First-principles data

Within LAK on r²SCAN geometries, a Ga atom (neighbours O at 1.80, 1.84, 1.87 and 1.92 Å; nearest metal Zn at 2.91 Å; 5.99 Å from the defect) at an O vacancy holding one H (charge 0; as H on metal; the missing O was bonded to 2 In and 2 Zn; nearest metals Zn at 1.8 Å, In at 2.1 Å, Zn at 2.5 Å, In at 2.5 Å and Zn at 3.7 Å) in amorphous mixed oxide of indium, gallium and zinc in the atomic proportions 3:1:1 (remark: not checked against measurements; a learned potential made the glass; it may ionize in a larger cell; the isotropic part lacks core polarization; this form is never the stable one in HSE06) is found to have an isotropic ⁶⁹Ga hyperfine coupling of 142 MHz, a principal ⁶⁹Ga hyperfine value (smallest in size) of 137 MHz, a principal ⁶⁹Ga hyperfine value (middle in size) of 138 MHz and a principal ⁶⁹Ga hyperfine value (largest in size) of 150 MHz. Within r2SCAN, a Ga atom (neighbours O at 1.82, 1.84 and 1.87 Å; nearest metal Ga at 2.54 Å; 1.95 Å from the defect) with the most spin in its sphere at an O vacancy holding one H (charge 0; as H on metal; the missing O was bonded to 3 Ga; nearest metals Ga at 1.6 Å, Ga at 2.0 Å, Ga at 2.1 Å, Zn at 3.2 Å and Zn at 3.3 Å) in amorphous Ga-Zn oxide (Ga:Zn = 1:1) (remark: not checked against measurements; a learned potential made the glass; it may ionize in a larger cell; this method's Ga and In couplings were 30 to 70% too small in two measured radicals; the isotropic part lacks core polarization; this form is never the stable one in HSE06) is found to have an isotropic ⁶⁹Ga hyperfine coupling of 1661 MHz, a principal ⁶⁹Ga hyperfine value (smallest in size) of 1595 MHz, a principal ⁶⁹Ga hyperfine value (middle in size) of 1597 MHz and a principal ⁶⁹Ga hyperfine value (largest in size) of 1791 MHz. A Ga atom (neighbours O at 1.80, 1.83, 1.88 and 1.89 Å; nearest metal Ga at 3.07 Å; 4.41 Å from the defect) at an O vacancy with one H 2.3 Å away (charge 0; as H on metal; the missing O was bonded to 3 Ga; the metals nearest to the vacant site are Ga at 1.6 Å, Ga at 1.7 Å, Ga at 1.9 Å, Zn at 3.2 Å and Ga at 3.3 Å) in gallium zinc oxide (amorphous, 5 Ga per 1 Zn) was studied in LAK on r²SCAN geometries (remark: not checked against measurements; a learned potential made the glass; the isotropic part lacks core polarization; this form is never the stable one in HSE06), where its isotropic ⁶⁹Ga hyperfine coupling equals 194 MHz, its principal ⁶⁹Ga hyperfine value (smallest in size) equals 186 MHz, its principal ⁶⁹Ga hyperfine value (middle in size) equals 187 MHz and its principal ⁶⁹Ga hyperfine value (largest in size) equals 211 MHz. A Ga atom (neighbours O at 1.89, 1.91, 1.93, 1.99 and 2.09 Å; nearest metal Ga at 2.94 Å; 4.52 Å from the defect) at an O vacancy holding one H (charge 0; as H on metal; the missing O was bonded to 3 Ga; nearest metals Ga at 1.8 Å, Ga at 2.1 Å, Ga at 2.1 Å, In at 3.2 Å and Ga at 3.4 Å) in indium gallium oxide (amorphous, 1 In per 5 Ga) was studied in r2SCAN (remark: not checked against measurements; a learned potential made the glass; it may ionize in a larger cell; this method's Ga and In couplings were 30 to 70% too small in two measured radicals; the isotropic part lacks core polarization; this form is never the stable one in HSE06), where its isotropic ⁶⁹Ga hyperfine coupling equals 143 MHz, its principal ⁶⁹Ga hyperfine value (smallest in size) equals 140 MHz, its principal ⁶⁹Ga hyperfine value (middle in size) equals 140 MHz and its principal ⁶⁹Ga hyperfine value (largest in size) equals 150 MHz. A Ga atom (neighbours O at 1.81, 1.85 and 1.88 Å; H at 1.56 Å; nearest metal Ga at 3.08 Å; 1.56 Å from the defect) at an O vacancy holding one H (charge 0; as H on metal; the missing O was bonded to 3 Ga; nearest metals Ga at 1.9 Å, Ga at 2.1 Å, Ga at 2.3 Å, Ga at 3.1 Å and Ga at 3.1 Å) in amorphous Ga2O3 was studied in LAK on r²SCAN geometries (remark: not checked against measurements; a learned potential made the glass; the isotropic part lacks core polarization; this form is never the stable one in HSE06), where its isotropic ⁶⁹Ga hyperfine coupling equals 420 MHz, its principal ⁶⁹Ga hyperfine value (smallest in size) equals 408 MHz, its principal ⁶⁹Ga hyperfine value (middle in size) equals 408 MHz and its principal ⁶⁹Ga hyperfine value (largest in size) equals 445 MHz. Within r2SCAN, a Ga atom (neighbours O at 1.87, 1.91 and 1.94 Å; nearest metal Zn at 2.85 Å; 3.33 Å from the defect) with the most spin in its sphere at an O vacancy holding one H (charge 0; as H on metal; the missing O was bonded to 2 Ga and 2 Zn; nearest metals Zn at 1.9 Å, Ga at 2.0 Å, Zn at 2.4 Å, Ga at 2.4 Å and Zn at 3.4 Å) in gallium zinc oxide (amorphous, 2 Ga per 1 Zn) (remark: not checked against measurements; a learned potential made the glass; it may ionize in a larger cell; this method's Ga and In couplings were 30 to 70% too small in two measured radicals; the isotropic part lacks core polarization; this form is never the stable one in HSE06) is found to have an isotropic ⁶⁹Ga hyperfine coupling of 2858 MHz, a principal ⁶⁹Ga hyperfine value (smallest in size) of 2806 MHz, a principal ⁶⁹Ga hyperfine value (middle in size) of 2806 MHz and a principal ⁶⁹Ga hyperfine value (largest in size) of 2961 MHz. A Ga atom (neighbours O at 1.78, 1.79 and 1.89 Å; nearest metal Zn at 2.73 Å; 1.83 Å from the defect) at an O vacancy with one H 3.8 Å away (charge 0; as H on metal; the missing O was bonded to 1 In and 2 Ga; the metals nearest to the vacant site are In at 1.5 Å, Ga at 1.8 Å, Zn at 2.3 Å, Ga at 2.8 Å and Zn at 3.7 Å) in amorphous In-Ga-Zn oxide (In:Ga:Zn = 1:2:1) was studied in r2SCAN (remark: not checked against measurements; a learned potential made the glass; this method's Ga and In couplings were 30 to 70% too small in two measured radicals; the isotropic part lacks core polarization; this form is never the stable one in HSE06), where its isotropic ⁶⁹Ga hyperfine coupling equals 442 MHz, its principal ⁶⁹Ga hyperfine value (smallest in size) equals 392 MHz, its principal ⁶⁹Ga hyperfine value (middle in size) equals 398 MHz and its principal ⁶⁹Ga hyperfine value (largest in size) equals 535 MHz. Within HSE06 on r²SCAN geometries, the metal with the most spin at an O vacancy (charge +1) in amorphous mixed oxide of indium, gallium and zinc in the atomic proportions 1:4:1 (remark: not checked against measurements; a learned potential made the glass; this method's Ga and In couplings were 30 to 70% too small in two measured radicals; the isotropic part lacks core polarization; such forms are almost never the stable ones; some sites may ionize in a larger cell) is found to have an isotropic ⁶⁹Ga hyperfine coupling (mean over 26 sites where that is Ga) of 1996 MHz, an isotropic ⁶⁹Ga hyperfine coupling (lowest of 26 sites where that is Ga) of 923 MHz, an isotropic ⁶⁹Ga hyperfine coupling (highest of 26 sites where that is Ga) of 3511 MHz, a scatter (1σ) of the isotropic ⁶⁹Ga hyperfine coupling (over 26 sites where that is Ga) of 743 MHz and an isotropic ⁶⁹Ga hyperfine coupling (mean over the 7 sites where it's bonded to 4 O) of 2380 MHz.